First-principles data

r2SCAN+rVV10 gives an S atom (in a molecule with no bond to the surface; bonded to 2 C; accepting an H bond from O) of intact adsorbed Et2S on α-cristobalite SiO2 (101) with silanol number αOH = 4.9 nm⁻² (single silanols) (at a coverage of 0.61/nm²) a bond length d(S-C) of 1.82 Å, a H···A contact length of the accepted hydrogen bond (D = O) of 2.11 Å and a height z (z = 0 at the top heavy atom of the adsorbate-free surface) of 2.1 Å.